First-principles data

Compound; Symmetry; Method; Result
RbNaTe; P4/nmm; r²SCAN+rVV10; "electron DOS effective mass 0.24 m0; NC (300 K) 3e+18 cm^-3; energy separation between the two lowest conduction bands 0.90 eV; effective mass (holes) 1.6 m0; mdh* 3.9 m0; Nv at 300 K 2e+20 cm^-3"
emplectite CuBiS2; -; r²SCAN+rVV10; "electron DOS effective mass 1.9 m0; NC (300 K) 6.7e+19 cm^-3; energy separation between the two lowest conduction bands 0.00 eV; effective mass (holes) 2.3 m0; mdh* 3.4 m0; Nv at 300 K 1.6e+20 cm^-3"
NpLa2Rb3Se6; C2/m; r²SCAN+rVV10; "electron DOS effective mass 0.88 m0; NC (300 K) 2.1e+19 cm^-3; energy separation to the next conduction band of the same spin 0.24 eV; absolute energy difference between the majority- and minority-spin conduction band edges 0.14 eV; effective mass (holes) 4.2 m0; mdh* 3.4 m0"
RbAgPu2Cl8; P2/m; r²SCAN+rVV10; "electron DOS effective mass 17 m0; NC (300 K) 1.7e+21 cm^-3; energy separation to the next conduction band of the same spin 0.16 eV; mdh* 32 m0; Nv at 300 K 4.6e+21 cm^-3; ΔE to next VB (same spin) 0.08 eV"
SnKRbO3; C2/c; r²SCAN; "electron DOS effective mass 0.44 m0; NC (300 K) 7.2e+18 cm^-3; energy separation between the two lowest conduction bands 2.89 eV; effective mass (holes) 4.5 m0; mdh* 9.0 m0; Nv at 300 K 6.8e+20 cm^-3"
BaSrTi2O6 (BST50); P4/mmm; r²SCAN; "electron DOS effective mass 2.5 m0; NC (300 K) 9.8e+19 cm^-3; energy separation between the two lowest conduction bands 0.00 eV; effective mass (holes) 1.9 m0; mdh* 5.8 m0; Nv at 300 K 3.5e+20 cm^-3"
In2NpCl6; P42/mnm; r²SCAN+rVV10; "electron DOS effective mass 12 m0; NC (300 K) 1.1e+21 cm^-3; energy separation to the next conduction band of the same spin 0.00 eV; effective mass (holes) 0.98 m0; mdh* 1.0 m0; Nv at 300 K 2.7e+19 cm^-3"
GdBiCuO4; I4mm; r²SCAN+rVV10; "electron DOS effective mass 2.3 m0; NC (300 K) 8.9e+19 cm^-3; energy separation to the next conduction band of the same spin 3.01 eV; effective mass (holes) 0.54 m0; mdh* 2.7 m0; Nv at 300 K 1.1e+20 cm^-3"